Crystal	Symmetry	System	Method	Remark	Result
a-SnO2	-	reaction Sn-O + H2O → Sn-OH + H-O of one molecule with one Sn-O bond, at one 2.05 Å bond picked for a low transition state, with the attacked Sn bonded to 5 O, and the leaving O to 3 Sn at angles of 106° and 126° to the bond, in the product	r2SCAN+rVV10	a learned potential made the glass; other bonds change too; the attacked bond doesn't fully break	net charge on the attacked Sn by Bader partitioning 2.53 e; q_Bader(leaving O) -1.31 e; QTAIM charge of the molecule's O atom -1.32 e; Bader charge q(H) of the transferred atom 0.67 e
decomposition of Al(CH3)3Cl* to Al(CH3)2Cl* + CH3* on D0₂₃-structured (I4/mmm) ZrAl3(110) with Al termination	-	-	harmonic transition-state theory on r2SCAN+rVV10//rev-vdW-DF2	the same calculation in rev-vdW-DF2 missed its lab check on barriers	log10 k_fwd (s⁻¹) at 200 °C 8.1; log10 k_fwd (s⁻¹) at 300 °C 8.9; log10 k_fwd (s⁻¹) at 400 °C 9.5; log10 of the backward rate constant in site⁻¹ s⁻¹ at 300 °C and unit coverages 2.7
Al-terminated NiAl(100): AlH2(N(CH3)2)* -> AlH(N(CH3)2)* + H*	-	-	harmonic transition-state theory on RPBE//rev-vdW-DF2	-	log10 k_fwd (s⁻¹) at 200 °C 9.9; log10 k_fwd (s⁻¹) at 300 °C 10.5; log10 k_fwd (s⁻¹) at 400 °C 11.0; log10 of the backward rate constant in site⁻¹ s⁻¹ at 300 °C and unit coverages 10.1; log10 of the reactive sticking coefficient at 300 °C 0.0
amorphous indium gallium zinc oxide with an atomic ratio of In:Ga:Zn = 1:3:2	-	Ga atom (neighbours O at 1.83, 1.89 and 1.93 Å; H at 1.55 Å; nearest metal Ga at 3.11 Å; 1.55 Å from the defect) at an O vacancy with one H 3.8 Å away (charge -1; as H on metal; the missing O was bonded to 3 Ga; the metals nearest to the vacant site are Ga at 1.4 Å, In at 2.1 Å, Zn at 2.4 Å, Ga at 3.3 Å and Ga at 3.4 Å)	r2SCAN ΔSCF	not checked against measurements; a learned potential made the glass; metals trap two of the electrons, and in HSE06 such forms are almost never as stable as charge +1; without the cell's charged background, about 0.2 eV higher per unit of positive charge	ΔEB(Ga 2p) with respect to the pristine-film Ga average -0.25 eV
B1 magnesium oxide	-	B–vacancy complex (B_Mg–V_O), charge +2, spin 1/2, about Cs symmetry, nucleus: Mg with 5 O at 2.03 to 2.10 Å, with the most spin	HSE06 hybrid DFT	the isotropic part lacks core polarization	principal value of A(²⁵Mg) with the lowest magnitude -16.4 MHz; intermediate-magnitude principal value of the ²⁵Mg hyperfine tensor -16.4 MHz; ²⁵Mg principal hyperfine coupling constant of largest magnitude -22.1 MHz
gas-phase reaction La(OMe)3 + NH3 → La(NH2)(OMe)2 + MeOH	-	-	transition-state theory on ωB97M-V	not checked against measurements; the saddle lies below the separated products; the reactants first form a complex; the barrier from the reactants' complex may be much higher	log10 of the rate per molecule in s⁻¹ at a co-reactant partial pressure of 100 Pa and 300 °C 0.1; log10 of the rate per molecule in s⁻¹ at a co-reactant partial pressure of 100 Pa and 400 °C 1.3
rhodium aluminide (RhAl)	No. 221	Sn diffusing by the vacancy mechanism, on Al's site, paired with a vacancy of Al	PBEsol on r2SCAN geometries	not checked against measurements	solute–vacancy binding energy (positive = attractive) 0.42 eV
amorphous indium gallium zinc oxide with an atomic ratio of In:Ga:Zn = 3:2:1	-	Zn atom (bonded to 5 O; 2.67 Å from the defect) at an O vacancy (charge 0; the missing O was bonded to 1 In, 1 Ga and 1 Zn; nearest metals In at 1.8 Å, Ga at 2.5 Å, Zn at 2.6 Å, Zn at 2.7 Å and In at 3.3 Å)	HSE06 on r2SCAN geometries	such values missed their lab check; a learned potential made the glass; it may ionize in a larger cell	C_Q(⁶⁷Zn) 28.1 MHz
4H-SiC(000-1), with one H on each top C atom	-	etch step (*Si)3CH + H(g) → (*Si)2CH2 + *Si• (H• breaking the C-Si back bond, from the C side), 0.98 nm² cell	transition-state theory on RPBE//r2SCAN+rVV10	r2SCAN+rVV10 missed its lab check on barriers; a lower path may exist; on the hexagonally stacked one of this polytype's two terraces; semilocal DFT tends to lower or remove radicals' barriers	log10 of the reaction rate per free site in s⁻¹ from the gas phase at 1 Torr and 25 °C -13.4; log10 of the reaction rate per free site in s⁻¹ from the gas phase at 1 Torr and 250 °C -5.4; log10 of the reaction rate per free site in s⁻¹ from the gas phase at 1 Torr and 600 °C -1.2
the reaction SiH3CH3* → SiH2CH3* + H* on Si-terminated CoSi2(111) precovered with 2.7 Me-amd per nm²	-	1.49 nm² cell, Me-amd: N,N'-dimethylacetamidinate	optB88-vdW//rev-vdW-DF2	the same calculation in rev-vdW-DF2 missed its lab check on clean surfaces' barriers; an adsorbed state may be short-lived; the layer rearranges into a lower form than its reference; the layer has a lower arrangement that the search missed; counts from the reactant's rearranged layer; the top may be too high, as its layer is in a higher form than the reactant's	reverse Ea relative to isolated adsorbed products 1.80 eV
decomposition of surface-bound CO2 to surface-bound CO and O on Rh(211) already carrying 7.5 O adatoms per nm²	-	1.07 nm² cell	rev-vdW-DF2	this method missed its lab check on clean surfaces' barriers; the barrier may be too high, as the path starts above the reactants' lowest state; the layer rearranges into a higher form than its reference, and a lower one may exist	forward barrier Ea,fwd, referenced to the adsorbed reactant 1.14 eV; reverse Ea relative to isolated adsorbed products 0.64 eV; energy of the activated complex relative to the reactant in the gas phase 0.85 eV
heavily doped GaSb (F-43m) with 3.12% substitution of Sb by Sn ([Sn] = 5.5×10²⁰ cm⁻³)	-	periodic array of neutral dopants, at the undoped r2SCAN+rVV10 lattice, no spin-orbit coupling	LAK on r2SCAN geometries	not checked against measurements	doping-induced energy shift of the bottom level of the split CB edge manifold 0.044 eV; spectral weight (split conduction band edge, lowest level) 88 %; ΔEC on doping, 2nd-lowest sublevel of the split edge 0.255 eV; CB-edge spectral weight in the 2nd-lowest split level 11 %